DFT results

RPBE predicts that Mg solute atom at the [1-10]-axis Σ11 symmetric tilt CSL boundary on the (113) plane of fcc Al (solute concentration at the boundary of 1 atom/0.93 nm²) (remark: the same calculation in r2SCAN missed its lab check) has a segregation energy from a substitutional site in bulk Al (negative if bound) (most stable site) of -0.12 eV.